r²SCAN run on boundary diffusion of Nb in hcp Ru along the (10-11)[1-210] symmetric tilt boundary (remark: this method missed its lab check) finished: E(substitutional Nb) − E(most stable Nb state there) = 0.00 eV, energy difference between the substitutional Nb–vacancy pair on Ru sites and the most stable state of Nb there = 1.90 eV